Computed values

formula & space group & case & functional & result \\
\hline
GaIn5Te6 & - & sheet & PBE+rVV10L & ionization potential 5.41 eV \\
Al5P4As & I-4, no. 82 & (100)-oriented surface, 4.4 Å thick film & DFT (PBEsol) & E_surf 1.24 J m-2 \\
In6N5P & P3m1, no. 156 & - & PET-OMat-S (machine-learned potential) & single-crystal elastic constant C44 37.01 GPa \\
PbAg & - & (110) film, slab thickness of about 13 Å & DFT (PBE) & electronic density of states near the Fermi level (within about 0.2 eV) 0.410 states/eV per atom \\